- 3C-carborundum (space group F-43m), substitutional Rh on the Si site (RhSi), M_tot = 0 μ_B at q = +1, M_tot = 1 μ_B at q = 0: HISS mass-weighted displacement ΔQ between the charge states (+1/0) 0.76 amu^½ Å, largest displacement of an atom between the charge states (+1/0) 0.08 Å
- cubic carbon (space group Fd-3m), nitrogen-vacancy (NV) center (NC–VC), M_tot = 2 μ_B at q = -1, M_tot = 1 μ_B at q = -2: r2SCAN meta-GGA mass-weighted displacement ΔQ between the charge states (-1/-2) 0.35 amu^½ Å, largest displacement of an atom between the charge states (-1/-2) 0.04 Å
- rutile GeO2 (space group P42/mnm), Rh on Ge's site, net spin 2 μB at charge +1 and 1 μB at charge 0: DD-r2SCAN mass-weighted displacement ΔQ between the charge states (+1/0) 0.89 amu^½ Å, largest displacement of an atom between the charge states (+1/0) 0.04 Å
- diamond cubic elemental silicon, Au–S complex (AuSi–SSi), M_tot = 1 μ_B at q = 0, M_tot = 0 μ_B at q = -1: r2SCAN meta-GGA mass-weighted displacement ΔQ between the charge states (0/-1) 2.08 amu^½ Å, largest displacement of an atom between the charge states (0/-1) 0.11 Å